PBEsol run on ordered Ti0.75Zr0.25 (Cmmm, no. 65), lattice parameters set to Sc3Zr values (remark: doubtful) finished: free-carrier plasma energy averaged over all directions = 4.475 eV, directionally averaged resistivity–mean free path product = 7.220 10⁻¹⁶ Ω m²
PBEsol run on TaIrGe (F-43m, no. 216) finished: electron effective mass = 0.26 m₀
r2SCAN run on Zr3Zn (Pm-3n, no. 223) finished: electron-phonon coupling parameter = 0.688, 300 K electron mean free path = 5.289 nm
r2SCAN run on NaLaLiInCl6 (R3, no. 146) (remark: doubtful: the cell and its end members may not have kept one structure) finished: enthalpy of mixing ΔH_mix from the R3 end members NaLaIn2Cl6 and NaLaLi2Cl6 = 30.56 meV atom⁻¹
PET-OMAD-S (machine-learned potential) run on MoC (Cmcm, no. 63), pressurized to 12 GPa finished: average volume per atom = 10.3 Å³ per atom
MACE-MPA-0 (machine-learned potential) run on HgInNO (Pmc21, no. 26) finished: polycrystalline shear modulus in the Voigt-Reuss-Hill approximation = 21.95 GPa, E_Hill = 60.54 GPa, Poisson's ratio (Hill) = 0.379, polycrystalline P-wave velocity = 3.690 km s⁻¹, vt (polycrystal) = 1.629 km s⁻¹, elastic-constant Debye temperature TD = 211.5 K
r2SCAN run on CaAuBi (P63mc, no. 186), lattice parameters set to CaAuSb values finished: DOS within ~0.2 eV of EF = 0.207 states/eV per atom
LDA run on Ba2Pb3SnS6 (C2, no. 5) (remark: doubtful) finished: hole effective mass (harmonic mean over directions) = 0.457 m₀
r2SCAN run on RbHS (Cmcm, no. 63), (001) biaxial strain, ε = +1% finished: static dielectric constant κ = 5.8
PET-MAD-S 1.6 (machine-learned potential) run on Ti4RuPtSi4 (C2/m, no. 12) finished: vt (polycrystal) = 3.537 km s⁻¹, elastic-constant Debye temperature TD = 478.1 K
PBEsol run on CdHgZn6Te8 (P3m1) finished: average volume per atom = 29.4 Å³ per atom
PBEsol+D3(BJ) run on CsAuS (Cmcm, no. 63) finished: formation enthalpy = -0.79 eV/atom
r2SCAN run on GaB3N3P (R3m, no. 160) (remark: without LO-TO splitting) finished: highest phonon wavenumber at q = 0 (without LO–TO splitting) = 1183 cm-1
PBEsol run on MgLu2GeO6 (R-3, no. 148) finished: elastic-constant Debye temperature TD = 444.4 K
PBEsol run on Ba2BiTaO6 (R-3, no. 148), (10-10) biaxial strain, ε = -2% finished: elastic strain energy = 6.055 meV atom⁻¹, average in-plane stress (σxx + σyy)/2 (tensile > 0) = -3.672 GPa
PBEsol+SOC run on Gd2BiO2 (I4/mmm) finished: magnetization M = 2.77 μB per atom
r2SCAN+SOC run on SrMn2Sb2 (P-3m1, no. 164), (0001) biaxial strain, ε = +1% (remark: not the ground state) finished: magnetization M = 1.78 μB per atom
PBEsol run on ordered Mg0.2Zn0.8S0.2Se0.8 (I-4m2, no. 119), lattice parameters set to CdZn4SSe4 values (remark: without LO-TO splitting) finished: highest phonon wavenumber at q = 0 (without LO–TO splitting) = 335 cm-1
r2SCAN run on CuGaO2 (I-42d) finished: mass density = 5.850 g/cm3, mean nearest-neighbour (NN) spacing = 1.916 Å, a = 4.644 Å, cell parameter along the c axis = 8.699 Å, ⟨d⟩ from the O site to its 4 NNs = 1.977 Å; vs measured: CuGaO2 (R-3m): density 6.034 g/cm³ (X-ray)
rVV10 run on Te4AsP3I4 (P3m1) finished: C33 = 36.83 GPa, C44 = 14.19 GPa, highest phonon frequency at q = 0 for the cell used in the calculation = 270.0 cm-1, enthalpy of mixing ΔH_mix from the P3m1 end members TeAsI and TePI = -0.877 meV atom⁻¹, Poisson's ratio (Hill) = 0.263
PET-MAD-S 1.6 (machine-learned potential) run on Y2ScPt6Pd3 (C2/m), -1.5% biaxial strain in the (010) plane (remark: without LO-TO splitting) finished: highest phonon wavenumber at q = 0 (without LO–TO splitting) = 229 cm-1
AM05 run on SrIrRhS6 (P312, no. 149) finished: DOS within ~0.2 eV of EF = 0.548 states/eV per atom
optB86b-vdW run on Ir2MnGa (P4/mmm, no. 123), lattice parameters set to Ir2ZnGa values finished: DOS within ~0.2 eV of EF = 0.669 states/eV per atom, average electron speed at the Fermi level = 2.795 10⁵ m/s, spin polarization near the Fermi level = 87.44 %, maximum local spin moment = 3.456 μB
vdW-DF2 run on ZrZnCoAl (F-43m, no. 216) finished: formation enthalpy = -0.36 eV/atom